Formula, Symmetry, Case, Functional, Remark, Result
Ti2CN, "R-3m, no. 166", biaxially strained by +2.25% in the (0001) plane, PBEsol, -, DOS near EF (about ±0.2 eV) 0.313 states/eV per atom; average electron speed at the Fermi level 6.131 10⁵ m/s
Si2CGe, P-4m2, "+2% biaxial strain in the (001) plane, other dimensions held", LDA, -, DOS near EF (about ±0.2 eV) 0.170 states/eV per atom; strain energy 9.725 meV per atom; average in-plane stress (σxx + σyy)/2 (tensile > 0) 5.040 GPa
AuSbH4, Cmmm, at 4.5 GPa, PBE+D3(BJ), -, DOS near EF (about ±0.2 eV) 0.184 states/eV per atom
ordered Hf0.5Zr0.5Se2, "Cmmm, no. 65", keeping the HfVSe4 lattice, r²SCAN, -, DOS near EF (about ±0.2 eV) 0.070 states/eV per atom
Pb3Ge5, "P3m1, no. 156", -, PBE, -, DOS near EF (about ±0.2 eV) 0.175 states/eV per atom
Li2TaBiN4, "C2/m, no. 12", -, LDA, doubtful, DOS near EF (about ±0.2 eV) 0.168 states/eV per atom
Sr2HfRuO6, "P4/mmm, no. 123", -, r²SCAN, doubtful, DOS near EF (about ±0.2 eV) 0.199 states/eV per atom; spin polarisation near the Fermi level -88.34 %; largest local magnetic moment (spin contribution) 1.192 μ_B
Nb3MoO6, "R3, no. 146", -, LDA, -, DOS near EF (about ±0.2 eV) 0.667 states/eV per atom
VTaCSi, "R3m, no. 160", uniaxial [0001] strain of +1%, LDA, -, DOS near EF (about ±0.2 eV) 0.878 states/eV per atom; average electron speed at the Fermi level 3.525 10⁵ m/s; strain energy 0.639 meV per atom; σ_uniaxial (tensile > 0) 1.735 GPa
WMo2, "P-3m1, no. 164", biaxially strained by -1% in the (0001) plane, LDA+SOC, -, DOS near EF (about ±0.2 eV) 0.571 states/eV per atom; average electron speed at the Fermi level 7.374 10⁵ m/s
Ta2C, "R-3m, no. 166", -, PBE, -, DOS near EF (about ±0.2 eV) 0.611 states/eV per atom; average electron speed at the Fermi level 3.765 10⁵ m/s
NiAs-type RhBi, -, keeping the NiBi lattice, PBE, -, DOS near EF (about ±0.2 eV) 0.590 states/eV per atom; average electron speed at the Fermi level 6.651 10⁵ m/s